Computed values

N DB with two Si back bonds near the Si3N4/Al0.25Ga0.75N interfaces on the polar faces, 4.8 Å into the amorphous Si3N4 from interface 2, the N face, (000-1), of Al0.25Ga0.75N against Si3N4, total charge 0, reaction: N-H → bare N + H on a nearby anion by r²SCAN + transition-state theory with a kT/h prefactor (remark: one path at one site in one model; not checked against measurements) → log10 of the backward rate constant in s⁻¹, including ZPE correction, at 125 °C 10.4, log10 of the backward rate constant in s⁻¹, including ZPE correction, at 400 °C 11.7
Si dangling bond back-bonded to two O atoms and one Si atom near the SiO2/Si0.75Ge0.25(110) interface (Si0.75Ge0.25 strained to Si), 1.4 Å into the amorphous SiO2 from interface 1, total charge 0, reaction: Si• + NH3 → Si-NH2 + H by r²SCAN + transition-state theory with a kT/h prefactor (remark: one path at one site in one model; the bonds that change differ from those named; the released atom ends up bonded, not free; only one step of a longer route, starting from an intermediate; not checked against measurements) → log10 of the backward rate constant in s⁻¹, including ZPE correction, at 125 °C 6.1, log10 of the backward rate constant in s⁻¹, including ZPE correction, at 400 °C 9.1